Calculated properties

- LaYCo4 (Pmmm): AM05 density of states within about 0.4 eV of the Fermi level 1.065 states/eV per atom, spin polarisation near the Fermi level -49.96 %, largest spin moment on one atom 0.797 μB